First-principles data

Formula & Space group & System & Functional & Remark & Result \\
\hline
monoclinic HfO$_{2}$ & - & point defect Nb$_{Hf}$, dopant: Nb, 12.5% & r2SCAN+rVV10 & - & net μ$_{spin}$ per cell 1 μB; largest local magnetic moment (spin contribution) 0.823 μB \\
cubic Y$_{2}$O$_{3}$ & Ia$\bar{3}$ & point defect Ti$_{Y}$ (site 2 of 2), on 1 of 16 sublattice sites & DFT-PBE & - & net μ$_{spin}$ per cell 1 μB; largest local magnetic moment (spin contribution) 0.732 μB \\
ordered SnS$_{1.5}$Se$_{0.5}$ & Imm2 & point defect Fe$_{Sn}$ (next to 4 S and 2 Se), on 1 of 8 sublattice sites & DFT-PBEsol & - & net μ$_{spin}$ per cell 1.998 μB; largest local magnetic moment (spin contribution) 1.723 μB \\
β-KBiS$_{2}$ & - & point defect Sb$_{S}$, on 1 of 14 sublattice sites & BLYP & doubtful: the moment doesn't fit the electron count, so bands are partly filled on this k-mesh & net μ$_{spin}$ per cell 0.501 μB; largest local magnetic moment (spin contribution) 0.085 μB \\
ordered In$_{0.75}$Ga$_{0.25}$Se & P3m1 & point defect P$_{Se}$ (site 3 of 4), on 1 of 16 sublattice sites & PBE+D3 & doubtful: the moment doesn't fit the electron count, so bands are partly filled on this k-mesh & net μ$_{spin}$ per cell 0.549 μB; largest local magnetic moment (spin contribution) 0.112 μB \\
YAlO$_{3}$ & R32 & point defect Ti$_{Y}$, dopant: Ti, 25% & SCAN & - & net μ$_{spin}$ per cell 1 μB; largest local magnetic moment (spin contribution) 0.726 μB \\
SnPtS2Te2 & Cm & neutral Pt vacancy, 24-atom cell & revTPSS & doubtful & net μ$_{spin}$ per cell 0.219 μB; largest local magnetic moment (spin contribution) 0.058 μB \\
Si3GeO8 & C2 & neutral Li interstitial, 24-atom cell & SCAN & - & net μ$_{spin}$ per cell 1 μB; largest local magnetic moment (spin contribution) 0.226 μB \\
ordered AlSb$_{0.75}$P$_{0.25}$ & P$\bar{4}$3m & point defect Sb$_{i}$[0], 32-atom host supercell & DFT-PBE & doubtful: the moment doesn't fit the electron count, so bands are partly filled on this k-mesh & net μ$_{spin}$ per cell 0.746 μB; largest local magnetic moment (spin contribution) 0.350 μB \\
Si3C5 & P-43m & N substituting for Si, 1 in 12 & DFT (LDA) & doubtful & net μ$_{spin}$ per cell 0.002 μB; largest local magnetic moment (spin contribution) 0.000 μB \\
MnAl$_{2}$O$_{4}$ & I4$_{1}$/amd & point defect Ga$_{Al}$, on 1 of 8 sublattice sites & DFT-PBEsol & - & net μ$_{spin}$ per cell 0.000 μB; largest local magnetic moment (spin contribution) 4.756 μB \\
alpha-PbO2-type GeO$_{2}$ & - & point defect N$_{O}$, on 1 of 16 sublattice sites & DFT-r2SCAN & - & net μ$_{spin}$ per cell 0.999 μB \\
ScInAl$_{2}$N$_{4}$ & P2/m & point defect Va$_{N}$[0] (next to 3 Al, 2 In and 1 Sc), 32-atom host supercell & DFT-PBE & doubtful & net μ$_{spin}$ per cell 0.151 μB; largest local magnetic moment (spin contribution) 0.024 μB \\
diamond cubic Si & Fd$\bar{3}$m & point defect Va$_{Si}$[0], 32-atom host supercell & DFT-r2SCAN & - & net μ$_{spin}$ per cell 2 μB; largest local magnetic moment (spin contribution) 0.143 μB \\
6H-SiC & - & point defect P$_{C}$ (site 1 of 3), on 1 of 24 sublattice sites & PW91 & doubtful & net μ$_{spin}$ per cell 0.372 μB; largest local magnetic moment (spin contribution) 0.009 μB \\
WO3 & P-421m & N substituting for O (next to 1 W), 8.33% N & DFT-PBE & - & net μ$_{spin}$ per cell 1 μB; largest local magnetic moment (spin contribution) 0.579 μB \\